*CH3CH2CHC → *CH3CHCHC + *H on Al3Ti(110) (Al-terminated); optB88-vdW//rev-vdW-DF2 (remark: not checked against measurements); reaction energy (each species adsorbed separately): 0.29 eV
CC(O)CO* fragmentation step giving CCO* + CO* on an Mo(111) slab; r2SCAN+rVV10//rev-vdW-DF2 (remark: not checked against measurements); reaction energy (each species adsorbed separately): -0.59 eV
otherwise H-terminated Si(001)-(2×1), reaction GaCl3(g) → GaCl2* + Cl* (dissociative adsorption) at the two atoms of one dimer (bare Si and bare Si), A = 2.36 nm² per surface cell; r2SCAN+rVV10 (remark: not checked against measurements); reaction energy (from the separated reactants to the product): -2.85 eV
the reaction ZnF* + H* → Zn* + HF* on Rh(111); optB88-vdW//rev-vdW-DF2 (remark: this method puts whole depositions too far uphill); reaction energy (each species adsorbed separately): 0.78 eV